FePd6In (P4/mmm)
functional: DFT-PBEsol
lattice constant a: 3.906 Å
lattice constant c: 7.762 Å

YNi6Ge6 (P6/mmm)
functional: DFT-PBEsol
elastic constant C33: 368.0 GPa
elastic constant C44: 65.94 GPa
Poisson's ratio (Hill average): 0.303
longitudinal speed of sound in a polycrystal: 5.487 km/s
transverse speed of sound in a polycrystal: 2.914 km/s
elastic Debye temperature: 407.6 K

Sr6Zn5Al (Cmmm), barium on the strontium site (BaSr) (8-fold site), Ba doping level: 8.33%
functional: DFT-PBEsol
density of states within about 0.4 eV of the Fermi level: 0.680 states/eV per atom

NbRh, (101) film, about 11 Å thick, with V for the outermost Nb
functional: DFT-PBEsol
density of states within about 0.2 eV of the Fermi level: 1.014 states/eV per atom
spin polarisation near the Fermi level: -1.77 %
largest spin moment on one atom: 1.300 μB

ScTe2 (Immm), (001) surface, 13.5 Å film
functional: DFT-HSE06
work function: 5.26 eV

Cs4O5At (I4), fluorine on the oxygen site (FO) (site 2 of 2), substituted fraction x = 1/15
functional: DFT-r2SCAN
lattice constant a: 9.119 Å
lattice constant c: 6.033 Å
mean distance from the doped site to its nearest neighbour: 2.850 Å
change in volume per atom: 0.787 %

RhGaSe3, neutral Se vacancy (next to 1 Ga and 3 Rh) in a sheet, 20-atom cell
functional: DFT-PBEsol
calculated widest gap near the Fermi level: 0.713 eV
calculated gap between filled and empty levels: 0.713 eV

Co2BiO6(11-20) (P-31m), d_slab = 9.7 Å
functional: DFT (LDA)
remark: doubtful: it includes the strain energy of another functional's geometry
surface energy: 1.60 J/m²

SrZnO2(10-10) (P3121), d_slab = 6.5 Å
functional: DFT-HSE06
mean distance to the nearest neighbour: 2.006 Å
distance between the film's outermost nuclei: 5.460 Å
shortest distance between two atoms: 1.822 Å

HfZr5P6 (C2/m)
functional: vdW-DF2
density of states within about 0.4 eV of the Fermi level: 0.527 states/eV per atom

Au8Ag3In2 (Cmmm)
functional: DFT-PBEsol
remark: without LO-TO splitting
highest zone-center phonon: 169 cm⁻¹

Hf3SnS8 (P2/m)
functional: HLE16
hole mass (harmonic mean over directions): 1.471 m_e

TiIrRhGa (I-4m2), tungsten on the titanium site (WTi), substituted fraction x = 1/8
functional: DFT-PBEsol
density of states within about 0.4 eV of the Fermi level: 0.370 states/eV per atom

Ag3SbTe4 (C2/m)
functional: DFT-r2SCAN
lattice constant a: 11.77 Å
lattice constant b: 8.428 Å
lattice constant c: 4.335 Å

Mg3S2Te (Cm)
functional: PET-MAD-S 1.6 (machine-learned potential)
elastic Debye temperature: 289.0 K

wurtzite CdO(11-20) (P63mc), d_slab = 7.2 Å
functional: PBEsol+D3
electron affinity: 5.21 eV